Computed values

formula; space group; theory; elastic constant C44 [GPa]; highest zone-centre vibration of the computed cell [cm⁻¹]; Poisson's ratio (Hill average); longitudinal speed of sound in a polycrystal [km/s]; transverse speed of sound in a polycrystal [km/s]; elastic Debye temperature [K]
TiVCrN3; P-3m1; PET-OMat-S (machine-learned potential); 156.8; 594.4; 0.278; 8.652; 4.798; 763.7